Simulation summary

At the r²SCAN level, CuIrRu (No. 129) shows an Ir quadrupolar coupling magnitude of 139 MHz and a highest ν$_{NQR}$(Ir) of 69.6 MHz.
According to r²SCAN, MnRh14Ir (P4/mmm) has an Ir quadrupolar coupling magnitude of 27.4 MHz and a highest ν$_{NQR}$(Ir) of 13.7 MHz.